With r2SCAN, we obtain for Ca3GaN (Pm-3m) a ⟨V_Bader⟩(Ca) of 15.0 Å3, a ⟨V_Bader⟩(Ga) of 48.8 Å3 and a ⟨V_Bader⟩(N) of 20.4 Å3.
Calculations on LiSrPuCl6 (P-31c) with r2SCAN+U yield a ⟨V_Bader⟩(Li) of 3.8 Å3, a ⟨V_Bader⟩(Sr) of 19.4 Å3, a ⟨V_Bader⟩(Pu) of 20.5 Å3 and a ⟨V_Bader⟩(Cl) of 34.5 Å3.
Calculations on AuSrLiS2 (P2/c) with r2SCAN yield a ⟨V_Bader⟩(Li) of 3.9 Å3, a ⟨V_Bader⟩(Sr) of 19.0 Å3, a ⟨V_Bader⟩(Au) of 28.5 Å3 and a ⟨V_Bader⟩(S) of 31.2 Å3.
With r2SCAN, we obtain for Pt9Sc2Sr (R-3m) a ⟨V_Bader⟩(Sr) of 16.5 Å3, a ⟨V_Bader⟩(Sc) of 11.3 Å3 and a ⟨V_Bader⟩(Pt) of 19.6 Å3.
Calculations on BaSr4Pd2 (Ima2) with r2SCAN yield a ⟨V_Bader⟩(Ba) of 44.0 Å3, a ⟨V_Bader⟩(Sr) of 35.2 Å3 and a ⟨V_Bader⟩(Pd) of 52.1 Å3.
With r2SCAN, we obtain for CuPtCa4 (C2/c) a ⟨V_Bader⟩(Ca) of 19.3 Å3, a ⟨V_Bader⟩(Pt) of 43.3 Å3 and a ⟨V_Bader⟩(Cu) of 52.5 Å3.
Calculations on Ce2Rh2Tl (P4/mbm) with r2SCAN yield a ⟨V_Bader⟩(Ce) of 19.6 Å3, a ⟨V_Bader⟩(Rh) of 21.7 Å3 and a ⟨V_Bader⟩(Tl) of 26.2 Å3.
With r2SCAN, we obtain for CdYb2Ge2 (P4/mbm) a ⟨V_Bader⟩(Yb) of 17.1 Å3, a ⟨V_Bader⟩(Cd) of 26.3 Å3 and a ⟨V_Bader⟩(Ge) of 25.9 Å3.
Calculations on MoZrGe (Pnma) with r2SCAN yield a ⟨V_Bader⟩(Zr) of 14.6 Å3, a ⟨V_Bader⟩(Mo) of 18.3 Å3 and a ⟨V_Bader⟩(Ge) of 19.5 Å3.
With r2SCAN+U, we obtain for Fe3Mn2Li5O10 (P-1) a ⟨V_Bader⟩(Li) of 3.0 Å3, a ⟨V_Bader⟩(Mn) of 7.9 Å3, a ⟨V_Bader⟩(Fe) of 7.5 Å3 and a ⟨V_Bader⟩(O) of 13.1 Å3.
Calculations on AlAgLa (C2/m) with r2SCAN yield a ⟨V_Bader⟩(La) of 24.2 Å3, a ⟨V_Bader⟩(Ag) of 27.4 Å3 and a ⟨V_Bader⟩(Al) of 21.5 Å3.
Calculations on La4Mn6O19 (I23) with r2SCAN+U yield a ⟨V_Bader⟩(La) of 17.7 Å3, a ⟨V_Bader⟩(Mn) of 6.5 Å3 and a ⟨V_Bader⟩(O) of 12.0 Å3.
Calculations on Y4IrAg (F-43m) with r2SCAN yield a ⟨V_Bader⟩(Y) of 20.6 Å3, a ⟨V_Bader⟩(Ir) of 36.7 Å3 and a ⟨V_Bader⟩(Ag) of 33.3 Å3.
With r2SCAN, we obtain for Al6Sr13Ge8O (C2/m) a ⟨V_Bader⟩(Sr) of 21.6 Å3, a ⟨V_Bader⟩(Al) of 21.0 Å3, a ⟨V_Bader⟩(Ge) of 46.9 Å3 and a ⟨V_Bader⟩(O) of 16.8 Å3.
Calculations on LuGeO3Cl (C2/m) with r2SCAN yield a ⟨V_Bader⟩(Lu) of 12.4 Å3, a ⟨V_Bader⟩(Ge) of 6.3 Å3, a ⟨V_Bader⟩(O) of 12.8 Å3 and a ⟨V_Bader⟩(Cl) of 26.3 Å3.
With r2SCAN, we obtain for AuFeY2 (P4/mmm) a ⟨V_Bader⟩(Y) of 16.3 Å3, a ⟨V_Bader⟩(Fe) of 25.7 Å3 and a ⟨V_Bader⟩(Au) of 29.9 Å3.
Calculations on GeP4 (P2_1/c) with r2SCAN yield a ⟨V_Bader⟩(Ge) of 17.9 Å3 and a ⟨V_Bader⟩(P) of 20.2 Å3.
With r2SCAN, we obtain for CmZnSbO (P4/nmm) an average QTAIM atomic volume of Cm of 19.2 Å3, a ⟨V_Bader⟩(Zn) of 15.5 Å3, a ⟨V_Bader⟩(Sb) of 33.5 Å3 and a ⟨V_Bader⟩(O) of 12.8 Å3.
With r2SCAN, we obtain for AuSiP (R3m) a ⟨V_Bader⟩(Au) of 27.3 Å3, a ⟨V_Bader⟩(Si) of 10.2 Å3 and a ⟨V_Bader⟩(P) of 23.5 Å3.
With r2SCAN, we obtain for MnPt3 (I4/mmm) a ⟨V_Bader⟩(Mn) of 9.7 Å3 and a ⟨V_Bader⟩(Pt) of 16.8 Å3.
With r2SCAN, we obtain for Sn4GaNi3Y2 (P-4m2) a ⟨V_Bader⟩(Y) of 16.9 Å3, a ⟨V_Bader⟩(Ni) of 17.1 Å3, a ⟨V_Bader⟩(Ga) of 18.3 Å3 and a ⟨V_Bader⟩(Sn) of 23.4 Å3.
Calculations on RuLuRa2O6 (Fm-3m) with r2SCAN yield a ⟨V_Bader⟩(Ra) of 24.3 Å3, a ⟨V_Bader⟩(Lu) of 11.5 Å3, a ⟨V_Bader⟩(Ru) of 9.8 Å3 and a ⟨V_Bader⟩(O) of 12.8 Å3.
Calculations on HfPu2NiS5 (Cmc2_1) with r2SCAN yield a ⟨V_Bader⟩(Ni) of 11.9 Å3, a ⟨V_Bader⟩(Pu) of 19.5 Å3, a ⟨V_Bader⟩(Hf) of 12.5 Å3 and a ⟨V_Bader⟩(S) of 22.3 Å3.
Calculations on GaFeMgO4 (Imma) with r2SCAN+U yield a ⟨V_Bader⟩(Mg) of 5.3 Å3, a ⟨V_Bader⟩(Fe) of 7.5 Å3, a ⟨V_Bader⟩(Ga) of 7.0 Å3 and a ⟨V_Bader⟩(O) of 13.6 Å3.